| Crystal | Space group | System | Theory | Remark | Electron effective mass [mₑ] |
|---|---|---|---|---|---|
| C4H16B5NO11 | P1 | +1.5% biaxial strain in the (001) plane | r2SCAN+D3(BJ) | doubtful: the cell isn't fully relaxed | 0.71 |
| Cs4CdSc2Cl12 | R-3m | - | PBEsol | doubtful | 1.92 |
| Al5Ga2P6As | R3m | at 3 GPa | PBEsol | - | 0.32 |
| LaGeNbO6 | P-31c | - | HSE06 | - | 1.13 |
| GaSbSe | Cm | at 4 GPa | HSE06 | - | 0.48 |
| C6F8O4 | P-1 | +1.5% uniaxial strain along [100] | rVV10 | doubtful | 5.66 |
| GaAlBP3 | Imm2 | - | rSCAN | - | 0.36 |
| KBrF2 | R-3m | - | PBEsol | - | 1.06 |